Simulation summary

Formula; Space group; System; Method; Remark; Result
amorphous Al2O3 surface bearing 7.2 OH groups per nm²; -; "reaction [C5HF6O2]* + MoCl5 → Cl* + [C5HF6O2]MoCl4 at a full inhibitor layer of hexafluoroacetylacetone (enol) (bound by Hhfac + OH* → C5HO2F6* + H2O; 2.7 per nm²), less one molecule per cell,, 1.11 nm² surface unit cell"; rev-vdW-DF2//r²SCAN+rVV10; "not checked against measurements; one patch of a glass that a learned potential made; the separated products may be too high; the slab has a lower form"; overall energy change of reaction from isolated reactants to isolated products 0.28 eV
cesium silver chloride (CsAgCl3); I4/mmm, tetragonal; crystal structure from r2SCAN; LAK; without dispersion, so weakly bound layers or chains may lie too far apart; "ρλ along the a axis at constant λ 53.4 ×10⁻¹⁶ Ω m²; product of bulk resistivity and electron mean free path for current along c, with constant mean free path 137 ×10⁻¹⁶ Ω m²; ρ×λ figure of merit (constant mean free path, from the isotropic average of the conductivity tensor) 67.1 ×10⁻¹⁶ Ω m²"
the gas-phase dissociative electron attachment e⁻ + MoOCl(NMe2) → MoO(NMe2) + Cl⁻; -; -; CCSD(T)//ωB97X-D3(BJ); "not checked against measurements; some of this molecule's thresholds have a large triples correction; a ground state's spin is unsure"; reaction threshold energy from thermochemistry at 0 K 0.89 eV
bare RuAl(110); -; "surface Ru atom (bonded to 6 Al and 4 Ru, and to Cl of the adsorbate; level with the adsorbate-free surface's top heavy atom; one of 4 alike) beside intact adsorbed TiCl4, coverage 1.00 per nm²"; r²SCAN ΔSCF on r²SCAN+rVV10 geometries; "its lab check passed, but had no case like this; partly dissociated, with a bond stretched by over 18%; at best metastable, as a reacted form is lower"; "binding energy offset of the ruthenium 3d5/2 photoemission peak from the substrate's own peak -0.07 eV; initial-state term of ΔEB(Ru 3d5/2) relative to the substrate line 0.07 eV; final-state (screening) contribution to the Ru 3d5/2 binding energy shift from the substrate line -0.14 eV"
cadmium–tellurium neutral-atom pair in isolation; -; ΔE = E_pair − ΣE_atom, lowest electronic state identified; scalar-relativistic MP2; not checked against measurements; "interaction potential at an internuclear distance of 1.5 Å 30.48 eV; interaction potential at an internuclear distance of 1.6 Å 19.48 eV; interaction potential at an internuclear distance of 1.8 Å 7.437 eV; interaction potential at an internuclear distance of 2 Å 2.185 eV; interaction potential at an internuclear distance of 2.2 Å 0.040 eV; interaction potential at an internuclear distance of 2.4 Å -0.644 eV"
an 8-layer stack of BN in Ab Bc Ca Ab Bc Ca Ab Bc stacking; -; sites lettered from the bottom, anions in capitals; optB86b-vdW; not checked against measurements; "vertical distance between the adjacent surface atomic planes of layers 1 and 2, counted from the bottom 3.258 Å; vertical distance between the adjacent surface atomic planes of layers 2 and 3, counted from the bottom 3.249 Å; vertical distance between the adjacent surface atomic planes of layers 3 and 4, counted from the bottom 3.248 Å; vertical distance between the adjacent surface atomic planes of layers 4 and 5, counted from the bottom 3.248 Å; vertical distance between the adjacent surface atomic planes of layers 5 and 6, counted from the bottom 3.248 Å; vertical distance between the adjacent surface atomic planes of layers 6 and 7, counted from the bottom 3.249 Å"
gas-phase reaction SiH3(NEt2) + HF → SiH2F(NEt2) + H2; -; -; transition-state theory on r²SCAN-D4//PBE0-D3(BJ); "not checked against measurements; the barrier from the reactants' complex may be much higher"; "log10 of the pseudo-first-order rate constant in s⁻¹ at 100 Pa of co-reactant and 200 °C -6.5; log10 of the pseudo-first-order rate constant in s⁻¹ at 100 Pa of co-reactant and 300 °C -5.0; log10 of the pseudo-first-order rate constant in s⁻¹ at 100 Pa of co-reactant and 400 °C -3.9"
bare TiN(100) surface; -; MoO2Br2 adsorbed, 1.16 nm² surface unit cell; r²SCAN+rVV10; not checked against measurements; E_ads of the molecule (negative = bound) -4.87 eV
clean Mo(110); -; inhibitor layer of HCOOH (bound by HCOOH → CHO2* + ½ H2), 1.54 nm² surface unit cell; optB88-vdW//r²SCAN+rVV10; r2SCAN+rVV10 missed its lab check on layers' densities and losses; reaction energy per molecule for raising the grafting density from 5.2 to 6.5 nm⁻² -2.20 eV
O3≡Si• dangling bond near the SiO2/Si0.75Ge0.25(001) interface, with the Si0.75Ge0.25 pseudomorphically strained to Si; -; 3.6 Å into the amorphous SiO2 from interface 2, total charge 0, reaction: Si• + HCl → Si-Cl + H; r2SCAN; "one path at one site in one model; the released atom ends up bonded, not free; an end point may not be fully relaxed; the path dips below its start; not checked against measurements"; EIS − E(DB⁰) − E(HCl, gas) -0.27 eV
rock-salt MgO with 6 Be for Mg in 16 formula units; -; lowest arrangement found, stress-free, space group P1, pseudocubic axes a ≤ b ≤ c; PBEsol on r²SCAN+rVV10 geometries; "this method missed its lab check; the rock-salt cell is probably only metastable; the rock-salt cell is far from its ideal form"; "a-axis high-frequency permittivity ε∞ 3.06; relative permittivity at optical frequencies for E ∥ b 3.04; c-axis electronic dielectric constant 3.10"
methylated amorphous SiO2 (a model of SiOCH), with 2.8 Si-CH3 and 1.4 OH per nm²; -; "reaction [C4H12NSi]* + Ru(C6H6)(chd) → [C4H12NSi]Ru(C6H6)* + chd (Ru(C6H6)(chd) = (benzene)(1,3-cyclohexadiene)ruthenium) at a full inhibitor layer of bis(dimethylamino)dimethylsilane (bound by SiMe2(NMe2)2 + H* → SiC4H12N* + C2H7N; 0.7 per nm²), 1.45 nm² cell"; ωB97M-V//r²SCAN+rVV10; "not checked against measurements; from a constrained structure, not a true saddle; one patch of a glass that a learned potential made; the products lie above the transition state; the slab may have a lower form"; TS energy relative to separated reactants 1.62 eV
p(2×2) asymmetric-dimer reconstruction of clean Si(100); -; "C atom (bonded to H and 2 C; one of 3 alike) of intact adsorbed pyridine, adsorbed at a surface density of 0.85 × 10¹⁴ per cm²"; HSE06 ΔSCF on r²SCAN+rVV10 geometries; less sure, as electrons probably drifted into a level that the hole pulls down; carbon 1s ionisation energy referred to the adsorbate-free surface's vacuum level after calibration against a single measured line 290.67 eV
gas-phase dissociation AcOMe⁻ (in loosely held pieces) → CH3C(O)OCH2 + H⁻; -; parent molecule: methyl acetate; ωB97M-V//ωB97X-D3(BJ); "not checked against measurements; a structure keeps a stray imaginary mode; the ion is at best metastable"; 0 K dissociation energy 3.04 eV
interstitial H in amorphous In-Ga-Zn oxide (In:Ga:Zn = 1:1:2); -; 162-atom sample no. 7; DD-PBE0; "a learned potential made the glass; not checked against measurements; corrected for the glass's own relaxation"; "(+1/-1) CTL below the CBM (minimum-energy site for each charge, hydridic H only at -1) -0.31 eV; (+1/-1) charge transition level below the conduction band minimum, between the most stable site of each charge state -0.09 eV"
hafnium zirconium oxide (HfZrO4); Pc, monoclinic; La(Zr), ordered alloy, ground-state structure in each charge state; HSE06; not checked against measurements; "lowest principal value of the elastic dipole tensor for q = -1, EF = E_VBM (positive = expansive) 14.2 eV; median eigenvalue of Pij for q = -1 and EF = Ev (positive = lattice expansion) 18.4 eV; P1 in the -1 charge state for EF = Ev (elastic dipole principal values ordered P1 ≥ P2 ≥ P3, positive for dilatation of the crystal) 24.6 eV"
the gas-phase dissociation Si2H4 → Si2H3 + H; -; parent molecule: disilene; CCSD(T)//ωB97X-D3(BJ); not checked against measurements; energy required to break the bond at T = 0 K 3.44 eV
polar orthorhombic (Pca21) HfO2 with Zr on 25% of the cation sites, with the dopants filling adjacent cation planes in turn, normal to the polar phase's b axis; -; stress-free, Hf24Zr8O64 cell, uniform polarization reversal with oxygen crossing the cation planes, through Pbcm; PBEsol; not checked against measurements; "polarisation switching barrier 161.7 meV per formula unit; E_reversed − E_initial (dopants fixed in place) -0.1 meV per formula unit; switched charge density along c divided by two (Ps) 67.3 μC/cm²"
bilayer-stepped 4H-SiC(0001), otherwise H-saturated; -; "reaction SiCl3CH3(g) → SiCl2CH3* + Cl* (dissociative adsorption; SiCl2CH3 goes to the C atom and Cl to the Si atom) at an atom of a step's edge and a top atom bonded to it (bare C and bare Si), surface cell area 2.62 nm²"; r²SCAN+rVV10; -; "r(Si-C), bond formed, in the product geometry 1.97 Å; r(Cl-Si), bond formed, in the product geometry 2.07 Å"
a free-standing (010) film of 6 cation layers cut from monoclinic (P21/c) HfO2; -; with 1 HF taken up on each face per 26 Å² cell; HSE06 on r²SCAN+rVV10 geometries; "not checked against measurements; sensitive to the arrangement of H"; "magnitude of the vacuum potential step across the slab 0.00 eV; IE shift vs. bare film (from bulk Ev, avg. of both faces) -0.39 eV"
Mo6 cluster adsorbed on monolayer MoSe2; -; lowest-energy geometry found, no chemical reaction with the support; r²SCAN+rVV10; "this method missed its lab check; rests on an intact structure that is metastable against reacting with the surface"; "binding energy per atom relative to isolated adatoms (positive = bound) 2.28 eV; adatom detachment energy (one atom, final state an isolated adatom) 3.42 eV; formation energy per atom with respect to bulk metal 2.74 eV; cluster binding energy per atom with respect to atoms in vacuum (> 0 if bound) 3.24 eV; energy required to break up into separate 4- and 2-atom clusters on the surface 4.62 eV; energy required to break up into separate 3- and 3-atom clusters on the surface 5.45 eV"
amorphous Si3N4 with 4.3 NH2 and 4.3 NH per nm²; -; "reaction N-H* + Ru(tmm)(CO)3 → N-Ru(CO)3(tmm·H)* (Ru(tmm)(CO)3 = tricarbonyl(trimethylenemethane)ruthenium) at a full inhibitor layer of hexafluoroacetylacetone (enol) (bound by Hhfac + NH2* → C5HO2F6* + NH3; 1.7 per nm²), 1.16 nm² cell, gas at 10 Pa"; transition-state theory on r²SCAN+rVV10; "not checked against measurements; from a constrained structure, not a true saddle; its edge-sharing tetrahedra may be unusually reactive; one patch of a glass that a learned potential made; the slab has a lower form; with estimated vibrations"; "log10(ν / s⁻¹) of the reaction out of the adsorbed state at 250 °C 13.2; common logarithm of the forward reaction rate coefficient (per second, from the adsorbed state) at 250 °C -14.0"
gas-phase ligand exchange Ru(C2H5)Cp(CO)2 + AlI3 → RuCpI(CO)2 + Al(C2H5)I2; -; -; ωB97M-V//ωB97X-D3(BJ); not checked against measurements; activation enthalpy at 298 K relative to the separated reactants on the singlet surface 12.4 kJ/mol
aqueous oxidation of the Si-Si bond of Si(SiH3)F2-SiH3 (a cluster model of silicon) by H2O2 with F⁻; -; +3 explicit H2O, [preassociated etchant] = 1 M, stepwise oxidation; r²SCAN-D4/SMD//B3LYP-D4; this method missed its lab check; "Gibbs energy of activation at 25 °C taken as the largest increase from the reactants or any preceding minimum on or off the reaction path 21.6 kJ/mol; decadic logarithm of the Eyring–Polanyi rate per bond in s⁻¹ at 25 °C with the pre-formed etchant complex at 1 mol dm⁻³ 9.0"